Simulation summary

Q: What does transition-state theory on optB88-vdW//r²SCAN+rVV10 (no better than guessing on published processes) give for the initial uptake of Mo(C6H6)2 after the inhibitor butanethiol (100 Pa; a full layer wherever it stays) on clean TiN(100) vs. a-SiO₂ with 4.1 OH/nm² (10 Pa precursor partial pressure) (remark: r2SCAN+rVV10 missed its lab check on sticking probabilities; first steps on ideal surfaces, not a film's selectivity; one patch of a glass that a learned potential made; the limits are for a further step that takes 1 s or no time; the slab has a lower form; this approach missed its lab check on selectivity; uptake on SiO2 may be too low; uptake on TiN(100) may be too low)?
A: The lower limit of log10 of the uptake rate on TiN(100) over that on SiO₂ at 150 °C is -67.4, the lower limit of log10 of the uptake rate on TiN(100) over that on SiO₂ at 250 °C is -54.7, the lower limit of log10 of the uptake rate on TiN(100) over that on SiO₂ at 350 °C is -45.9, the upper limit of log10 of the uptake rate on TiN(100) over that on SiO₂ at 150 °C is -64.0, the upper limit of log10 of the uptake rate on TiN(100) over that on SiO₂ at 250 °C is -49.0 and the upper limit of log10 of the uptake rate on TiN(100) over that on SiO₂ at 350 °C is -38.9.